First-principles data

We ran r²SCAN+rVV10 on benzaldehyde adsorbed on α-cristobalite SiO2(101) with 4.9 single silanols per nm² (coverage 0.61 per nm², intact) and found that its d_min(H···O) for O-H···O hydrogen bonds donated by the surface is 1.71 Å, its largest-magnitude change in C-C bond length on adsorption (signed) is -0.021 Å, its largest Δr(C–O) upon adsorption is 0.020 Å and its largest Δr(C–H) upon adsorption is -0.013 Å.